bare CoSi2(111), ending in a Si-Co-Si trilayer, ordered monolayer of the amine C6H7N (R-NH2 → RNH2*, R = phenyl), 4.1 molecules per nm², 2 per cell by rev-vdW-DF2 (remark: not checked against measurements; not every molecule is bonded to the surface) → ΔE_rxn per molecule (vs uncoated surface + gas, negative if favourable) -0.89 eV, reaction energy per unit area relative to the uncoated surface and gas-phase molecules (negative = favorable) -3.6 eV/nm²
bare tetragonal SrTiO3(001), SrO-ended, ordered monolayer of the amine C10H6F17N (R-NH2 → RNH2*, R = 1H,1H,2H,2H-perfluorodecyl), 1.65 molecules per nm², 1 per cell by rev-vdW-DF2 (remark: not checked against measurements) → ΔE_rxn per molecule (vs uncoated surface + gas, negative if favourable) -1.44 eV, reaction energy per unit area relative to the uncoated surface and gas-phase molecules (negative = favorable) -2.4 eV/nm²
bare Cu(100), ordered monolayer of the thiol C6H5F9S (R-SH → RS* + ½ H2, R = 1H,1H,2H,2H-perfluorohexyl), 3.16 molecules per nm², 1 per cell by BEEF-vdW on rev-vdW-DF2 geometries (remark: not checked against measurements; without the metal adatoms that real thiolates bind) → ΔE_rxn per molecule (vs uncoated surface + gas, negative if favourable) -1.51 eV
bare Ta(110), ordered monolayer of the amine C18H39N (R-NH2 → RNH2*, R = octadecyl), 3.72 molecules per nm², 2 per cell by rev-vdW-DF2 (remark: not checked against measurements) → ΔE_rxn per molecule (vs uncoated surface + gas, negative if favourable) -2.53 eV, reaction energy per unit area relative to the uncoated surface and gas-phase molecules (negative = favorable) -9.4 eV/nm², surface work function prior to functionalisation 5.05 eV
pristine Ir(111), ordered monolayer of the phosphonic acid C6H6F9O3P (R-PO(OH)2 → RPO3H* + ½ H2, R = 1H,1H,2H,2H-perfluorohexyl), 3.14 molecules per nm², 2 per cell by BEEF-vdW on rev-vdW-DF2 geometries (remark: not checked against measurements; a thicker slab probably binds a little more strongly) → ΔE_rxn per molecule (vs uncoated surface + gas, negative if favourable) -1.22 eV
unfunctionalized AlN(10-10), ordered monolayer of the phosphonic acid C18H39O3P (R-PO(OH)2 → RPO3H* + H*, R = octadecyl, H* on a surface anion), 4.32 molecules per nm², 2 per cell by r2SCAN+rVV10 on rev-vdW-DF2 geometries (remark: not checked against measurements; protons moved, so the layer isn't quite the equation's product; the molecules pull a cation off the surface, and may etch it) → ΔE_rxn per molecule (vs uncoated surface + gas, negative if favourable) -7.51 eV
Si(111), with one OH on each top Si atom, ordered monolayer of the aminosilane C22H49NSi (O-H* + R-SiMe2(NMe2) → O-SiMe2R* + HNMe2, R = octadecyl), 2.61 molecules per nm², 1 per cell by BEEF-vdW on rev-vdW-DF2 geometries (remark: not checked against measurements) → ΔE_rxn per molecule (vs uncoated surface + gas, negative if favourable) -1.68 eV
bare β-Mo2N(001), ordered monolayer of the carboxylic acid C7H6O2 (R-COOH → RCOO* + ½ H2, R = phenyl), 3.69 molecules per nm², 2 per cell by rev-vdW-DF2 (remark: not checked against measurements; r2SCAN+rVV10's magnetism here may be an artefact; the uncoated surface has a lower, rebuilt form) → ΔE_rxn per molecule (vs uncoated surface + gas, negative if favourable) -2.73 eV, reaction energy per unit area relative to the uncoated surface and gas-phase molecules (negative = favorable) -10.1 eV/nm²